Task: estimate the r²SCAN result for tetragonal SrNiGa (P4/nmm).
Answer: Drude plasma energy ħΩ_p 3.78 eV, rms band velocity at the Fermi level 4.18 ×10⁵ m/s, ρ·λ 15.9 ×10⁻¹⁶ Ω m², ħω_p,min 2.86 eV, maximum plasma frequency 4.17 eV and electrical resistivity times electron mean free path (ρ·λ) for transport along the best axis 13.0 ×10⁻¹⁶ Ω m²